1. tetragonal LuFeGa5 [P4/mmm]: r2SCAN (remark: doubtful: it includes the strain energy of another functional's geometry) formation energy -0.33 eV/atom
2. tetragonal TiPdAu [I4mm], -3% uniaxial strain along [110]: HSE06 average DOS within approximately ±0.2 eV of the Fermi level 0.312 states/eV per atom, mean Fermi velocity ⟨vF⟩ 5.657 10⁵ m/s
3. tetragonal dihafnium nitride [I41/amd]: vdW-DF-cx (remark: doubtful: it includes the strain energy of another functional's geometry) formation energy -1.50 eV/atom
4. tetragonal SrCaCoMoO6 [P42/m]: r2SCAN ρ 5.293 g cm⁻³, ⟨dNN⟩ 2.047 Å, lattice constant a 5.420 Å, lattice parameter c 8.086 Å